According to r2SCAN, SrLaCuO4 (Cmmm) has a volume of 13.2 Å³/atom.

According to PBEsol, orthorhombic Ag2LiMg3Y3 (Amm2, No. 38) has a volume of 23.3 Å³/atom.

At the PBEsol level, rhombohedral BiPtSb (R3, No. 146) ((0001) plane strained biaxially by -1%) shows a volume of 23.7 Å³/atom.

According to GFN1-xTB (tight binding), monoclinic N4Si2Zr (Cc, No. 9) has a volume of 11.7 Å³/atom.